DFT results

r2SCAN+rVV10 predicts that the reaction B-N + H2O → B-OH + H-N of one molecule with one B-N bond in H-containing amorphous SiBCN (8 at.% H, simulated as Si28B24N54C8H10) (at one 1.45 Å bond picked for a low transition state, with the attacked B bonded to 3 N, and the leaving N to 1 H and 2 B at angles of 104° and 118° to the bond, with the molecule beside it, before it reacts) (remark: the glass is a bond-switching model; other bonds change too) has a separation between the B under attack and the departing N of 1.45 angstrom, an interatomic distance from the attacked B center to the O of the reacting molecule of 2.70 angstrom, an O(molecule)–H(transferred) distance of 1.00 angstrom and a distance between the leaving-group nitrogen and the transferring hydrogen of 2.16 angstrom.